Calculated properties

BaTiO3 (#99), tetragonal perovskite structure, in tension along [001], other stresses relaxed / r²SCAN (remark: in r2SCAN the structure is unstable, or nearly so, even before it's strained; the structure may change to another form before the highest stress; on a k-mesh that may miss the band edges) / calculated E_gap (tensile strain = 55%): 1.44 eV / calculated E_gap (tensile strain = 57.5%): 1.51 eV
Ga2O3 (#12), β-gallia-type structure, axes b < c < a, β = 104°, in shear on (100) along [011], other stresses relaxed / HSE06 on r2SCAN geometries (remark: on a coarse k-mesh that may miss the band edges) / Eg at the highest stress reached with r2SCAN: 3.27 eV
the (-211) twin boundary in monoclinic ZrO2 / r²SCAN (remark: from thin grains and few k-points, so it can be tenths of an eV off; the two grains' band edges are offset, which narrows the gap; a lower structure may exist) / calculated E_gap: 3.94 eV
Si (#227), ordered substitutional alloy with Ge occupying 1/2 of the Si sites, neutral SiGe cell of symmetry F-43m, in tension along [111], other stresses relaxed / HSE06 on r2SCAN geometries (remark: on a coarse k-mesh that may miss the band edges) / HOMO–LUMO gap at the maximum r2SCAN stress (zero if the dopant introduces carriers): 0.00 eV